Simulation summary

Within DFT-PBEsol, Cs3Rb3H3Br2Cl (space group Cm) is found to have a static permittivity of 7.4. Within DFT-PBEsol, Mg2CdZnO4 (space group P-4m2) (+0.5% uniaxial strain along [001]) is found to have a static permittivity of 8.1. Within r2SCAN+D3(BJ), magnesium orthogermanate (space group Cmc21) (under 5 GPa) is found to have a static permittivity of 15.4. As measured, unstrained SiC (phase not stated) has a static permittivity of 10.2 (at low temperatures). 10H-carborundum (space group P3m1) (uniaxially strained by -1% along [0001]) was studied in DFT-PBEsol, where its static permittivity equals 10.6.